First-principles data

Compound & System & Theory & Result \\
\hline
dication [Ru(C$_3$H$_4$N$_2$)(OH)(H$_2$O)$_4$]²⁺ in water & octahedral, doublet, ligand bound by 1 ring N, protonated at ring N; ligand, in any protonation state: imidazole & B3LYP-D4/C-PCM with 12 explicit outer waters & mean bond length from Ru to the ligand's ring N 2.043 Å; mean bond length from Ru to hydroxide 1.967 Å; mean bond length from Ru to water 2.083 Å; number of hydrogen bonds donated to the outer waters 8; number of hydrogen bonds accepted from the outer waters 2 \\
CHCHO adsorbate on Ru(10$\bar{1}$1) & - & rev-vdW-DF2 & net Bader charge on the adsorbate -0.75 e; work function change on adsorption (one adsorbate per 0.93 nm²) -0.33 eV; highest harmonic wavenumber of the adsorbate 3015 cm-1 \\